First-principles data

With DFT (PBEsol), we obtain for Pd₂NiSn (P4/mmm) (remark: without LO-TO splitting) an ω_max(Γ) of 224 cm⁻¹.